Simulation summary

crystal; theory; remark; result; lab value
F-43m CdSe(110) on F-43m GaSb(110); r2SCAN+rVV10 with HSE06 band edges; -; valence offset (film less substrate) -1.42 eV; -
tetragonal ZnSnP2(110)/tetragonal AlGaAs2(100) [zincblende (110)] interface; r2SCAN+rVV10 with dielectric-dependent hybrid r2SCAN band edges; not checked against measurements; "valence offset (film less substrate) -0.02 eV; conduction offset (film less substrate) -0.10 eV"; -
cubic Mg2Si(111)/cubic Si(111) interface; r2SCAN+rVV10 with HSE06 band edges; -; "valence offset (film less substrate) 0.12 eV; conduction offset (film less substrate) -0.46 eV"; Mg2Si on Si: Schottky barrier for electrons 0.52 eV (heavily doped n-type, annealed 300 C, contact resistivity versus doping)
Pnma Mg2SiO4(101) on P-3m1 PtS2(0001); r2SCAN+rVV10 with HSE06 band edges; -; "valence offset (film less substrate) -0.73 eV; conduction offset (film less substrate) 4.85 eV"; -
rhombohedral GeSb2Te4(0001)/orthorhombic Ag2BaSnSe4(010) interface; r2SCAN+rVV10 with HSE06 band edges; -; valence offset (film less substrate) 0.37 eV; -
Fd-3m La2Zr2O7(110) on P21/c Ba2TiO4(10-1); r2SCAN+rVV10 with HSE06 band edges; -; "valence offset (film less substrate) 0.22 eV; conduction offset (film less substrate) 0.00 eV"; -
Pmn21 AgCd2GaS4(100) on Fm-3m GeTe(100); r2SCAN+rVV10 with HSE06 band edges; -; "valence offset (film less substrate) -1.75 eV; conduction offset (film less substrate) 0.20 eV"; -
tetragonal K2HgO2(001)/orthorhombic PdF4(010) interface; r2SCAN+rVV10 with HSE06 band edges; -; "valence offset (film less substrate) 1.12 eV; conduction offset (film less substrate) 1.45 eV"; -
trigonal BaZnO2(10-10)/orthorhombic SrGd2O4(100) interface; r2SCAN+rVV10 with HSE06 band edges; 4f levels left out; "valence offset (film less substrate) 0.61 eV; conduction offset (film less substrate) -0.50 eV"; -
Pnnm RuSb2(010) on Pnma TaVO5(100); r2SCAN+rVV10 with HSE06 band edges; -; "valence offset (film less substrate) 2.98 eV; conduction offset (film less substrate) 0.01 eV"; -
cubic InSb(111)A/rhombohedral Sr2NI(10-14) interface; r2SCAN+rVV10 with HSE06 band edges; -; "valence offset (film less substrate) 1.39 eV; conduction offset (film less substrate) -1.32 eV"; -
tetragonal TeO2(101)/rhombohedral CaCO3(0001) interface; r2SCAN+rVV10 with HSE06 band edges; -; "valence offset (film less substrate) -0.19 eV; conduction offset (film less substrate) -3.19 eV"; -